First-principles data

Q: What does r²SCAN+rVV10 give for a restructured bare (001) surface of monoclinic HfO2 following exchange of 11.4 oxygen atoms per nm² for 2 F apiece (1.05 nm² cell) (remark: a rebuilt layer, which a real surface needn't reach)?
A: The N_broken (back bonds, per cell) is 12.